Simulation summary

ZrC (Fm-3m), Cd on Zr's site by optB86b-vdW on r2SCAN geometries (remark: not checked against measurements) → solution energy (against bulk Cd and bulk Zr) 6.93 eV
Ag atom dissolved interstitially in amorphous Ru72B28, initially placed in the largest voids and relaxed, averaged over sites by DFT (r2SCAN) (remark: not checked against measurements; a learned potential made the glass) → solution energy (against bulk Ag) 2.29 eV, solution energy at the easiest hop's saddle (against bulk Ag) 4.41 eV
nickel (Fm-3m), free-standing 0.2 nm thick (111) film, 1 monolayer, 300 K, transport along [10-1] by DFT (PBEsol) (remark: not checked against measurements) → ballistic conductance per width (Fermi level shifted by -0.2 eV) 7.91 G₀/nm, ballistic conductance per width (Fermi level shifted by -0.1 eV) 7.27 G₀/nm, ballistic conductance per width (Fermi level shifted by +0.1 eV) 6.91 G₀/nm, ballistic conductance per width (Fermi level shifted by +0.2 eV) 6.26 G₀/nm
alpha-germanium, S–vacancy pair, total magnetic moment 1 μB for q = -1 and 0 μB for q = -2 by DD-r2SCAN (remark: less sure for a partly filled level; depends on the cell's size; other motions may carry the capture; such barriers missed their lab check, and real ones can be far lower) → Marcus capture barrier (hole capture at charge -2) 0.73 eV
P6_3mc InN with a substitutional Ge_In concentration of 4.5×10²⁰ cm⁻³ (1.39% of In sites), periodic neutral impurities, r2SCAN lattice of the undoped host by DFT (r2SCAN) (remark: not checked against measurements) → change from spin-orbit coupling in the Fermi level's depth in the band (undoped host with as many electrons in rigid bands) -0.003 eV
InAl3As4 (P-43m), Cl on As's site, an ordered alloy by DD-RSH-CAM → transition level above valence band (+2/0) 1.27 eV, transition level below conduction band (+2/0) 0.99 eV
dimolybdenum carbide (Pbcn), interstitial Cd (Cd_i) diffusion, b > c > a by PBEsol on r2SCAN geometries (remark: not checked against measurements) → migration barrier (along [001]) 0.61 eV, migration barrier (in all three dimensions) 1.87 eV, solution energy at the highest saddle (against bulk Cd) 8.17 eV
iridium (Fm-3m), solute Sn on the (111) surface, Sn substituting for a mid-terrace surface Ir atom on unreconstructed vicinal (332), close-packed B-type steps (triangular microfacet), terrace width 12.5 Å, one Sn per 8.1 Å of step by DFT (PBEsol) (remark: converged only to about 0.04 eV) → change in the work function from the clean surface's -0.19 eV
wurtzite aluminum nitride, Sb incorporated on the N sublattice, total magnetic moment 2 μB for q = +2 and 1 μB for q = +1 by hybrid DFT (HSE06) (remark: the spin is unsure) → mass-weighted displacement ΔQ between the charge states (+2/+1) 1.32 amu^½ Å, largest displacement of an atom between the charge states (+2/+1) 0.09 Å
the aqueous cleavage of the Si-C bond of SiF3-CH2SiH3 (a cluster model of SiC or SiCO) by H3PO4, 3 further explicit waters, etchant at 1 mol/L, associative path by LC-ωPBE-D3(BJ)/SMD//B3LYP-D4 (remark: this method missed its lab check) → Gibbs energy barrier at 25 °C (largest rise from the reactants or any minimum reached first) 147.0 kJ/mol, log10 of the Eyring rate per bond in s⁻¹ (25 °C, 1 mol/L of etchant) -13.0
ordered Ga0.875Al0.125As (F-43m), Au incorporated on the Ga sublattice, ordered alloy, Wyckoff position 4a, coordinated by 4 As at an average distance of 2.46 Å by hybrid DFT (HSE06) (remark: may be too deep) → emission width at 300 K (hole capture at charge -2) 0.19 eV
clean (111) surface of Au, reaction H2O → OH* + H* (dissociative adsorption), periodic surface cell, 1.16 nm² by r2SCAN+rVV10 → zero-point correction to the activation barrier (from the adsorbed state) -0.15 eV, zero-point correction to the transition-state energy (relative to the separated reactants) -0.10 eV, zero-point correction to the adsorption energy before reaction 0.05 eV, zero-point correction to the reaction energy (from the separated reactants to the product) -0.07 eV
amorphous SiO2 with 4.1 OH per nm², band of the antisymmetric C-H stretch of CH3 bonded to N (the higher in wavenumber of 2 such; one mode per cell) at the reacting site after the step O-H* + (O)2Hf(NEtMe)2* → (O)3Hf(NEtMe)* + HNEtMe (earlier: Hf(NEtMe)4 binds at O-H and loses NEtMe as HNEtMe, then the grafted group loses NEtMe as HNEtMe to another O-H), 1.5 nm² cell by DFT (PBEsol) (remark: not checked against measurements; one small patch, and a learned potential made the glass; the product may have lower forms) → infrared intensity (per cell, field normal to the surface) 3.3 km/mol
polar o-HfO2 co-doped on the cation sublattice with Y (6.25%) and Ta (6.25%), (001)-oriented film at 0% biaxial strain, single Hf28Y2Ta2O64 special quasirandom structure, lowest unconstrained polarization-switching path found for 32 formula units by r2SCAN+rVV10 → volume per cation site (at the transition state) 33.29 Å³, computed band gap (at the transition state) 4.28 eV
β-Si3N4(0001) covered with NH2 (6.0 nm⁻²) and NH (6.0 nm⁻²), band of the rock of CH3 bonded to C (mixed with the C-C stretch of CH3 bonded to C; the 3rd highest in wavenumber of 4 such; 4 modes per cell) at the reacting site after the step N-H* + Mo(NtBu)2(NMe2)2 → N-Mo(NtBu)2(NMe2)* + HNMe2, supercell cross-section 1.5 nm² by rev-vdW-DF2 (remark: such values missed their lab check in r2SCAN+rVV10; the product may have lower forms) → harmonic wavenumber (intensity-weighted mean) 898 cm-1
Ga2O3 in the amorphous phase, Ga atom (bonded to 4 O; 3.19 Å from the defect) at interstitial H (charge -1; as a hydroxyl; nearest metals Ga at 2.5 Å, Ga at 2.6 Å, Ga at 2.9 Å, Ga at 3.2 Å and Ga at 3.2 Å) by HSE06 on r2SCAN geometries (remark: such values missed their lab check; a learned potential made the glass; it may ionize in a larger cell; metals trap two of the electrons) → quadrupole coupling C_Q of ⁷¹Ga -15.3 MHz
Al3Sc (Pm-3m), randomly placed Nb atoms on Sc sites, 12.0 per 100 lattice sites, or 48% of the Sc sites by DFT (PBEsol) → shortest distance from Nb to the nearest Nb 3.96 Å, shortest distance from Nb to the nearest Sc 3.97 Å, shortest distance from Nb to the nearest Al 2.78 Å, shortest distance from Sc to the nearest Sc 3.99 Å, shortest distance from Sc to the nearest Al 2.82 Å, shortest distance from Al to the nearest Al 2.78 Å
a Ge dangling bond (backed by three Ge) with added F near the interface of nitrided GeO2 on Ge(001), 0.9 Å into the Ge from interface 2 by HISS (remark: one site in one model; the site was built around H, so may be tight; a lower structure may be missing; the defect moves or rebonds away from this site; not checked against measurements) → binding energy (positive if bound) relative to a free F atom (charge -1 before and after) 1.26 eV
MgZnO2 in space group Pmc2₁ doped to 2.6×10²¹ cm⁻³ with Mo on the Mg sublattice (12.5% of sites), ordered alloy, periodic array of neutral dopants, at the undoped r2SCAN lattice, site symmetry 1, no spin-orbit coupling by LAK on r2SCAN geometries (remark: not checked against measurements; the host is distorted throughout the cell; another form is close in energy, and other methods may prefer it; one dopant per cell can't show mixed charge states) → number of free carriers per dopant in the host's bands 0.00
isolated slab with 6 metal-atom layers built from bulk antipolar Pbca Hf0.5Zr0.5O2 in the (001) orientation, indexed on a 10.0 × 5.2 × 5.1 Å cell, Hf and Zr in alternate planes, bare, doped with 2 N for O and 1 O vacancy per 53 Å² cell, dopants in the outermost cation layer by r2SCAN+rVV10 (remark: not checked against measurements; includes a lasting rearrangement of the host; the k-mesh can miss a band edge) → ionisation energy (face near the dopants) 6.75 eV, ionisation energy (far face) 6.45 eV, electron affinity (face near the dopants) 3.38 eV, electron affinity (far face) 3.08 eV, computed band gap (counting any surface states) 3.37 eV
monoclinic hafnium oxide (P2_1/c), complex of La incorporated on the Hf sublattice and a H interstitial, charge -2, C1 symmetry, local vibrational mode: the 3rd highest of 3 by DFT (r2SCAN) → share of the mode's kinetic energy (on the defect's H) 0.85, share of the mode's kinetic energy (on an O 2.30 Å from the defect's H) 0.07, share of the mode's kinetic energy (on an O 2.25 Å from the defect's H) 0.03
SiHSi adsorbed on Rh(100) by rev-vdW-DF2 (remark: an adsorbate has partly split) → shortest bond from adsorbate Si to surface Rh 2.31 Å, Si-Si bond length within the adsorbate 2.89 Å, Si-H bond length within the adsorbate 1.50 Å
hydroxylated monoclinic ZrO2(001), with 7.5 bridging OH per nm², after replacing 5.6 OH per nm² by F, reaction OH(surface) + HF(g) → F(surface) + H2O(g), 1.07 nm^2 surface supercell by rev-vdW-DF2//r2SCAN+rVV10 (remark: not checked against measurements) → mean reaction energy (from zero up to this coverage) -0.39 eV, mean reaction energy (from 3.7 per nm² up to this coverage) -0.29 eV
initially bare GaAs(110), after adsorbing 8.9 HCl per nm², 1.35 nm² cell by r2SCAN+rVV10 (remark: a rebuilt layer, which a real surface needn't reach) → number of broken back bonds in the cell 11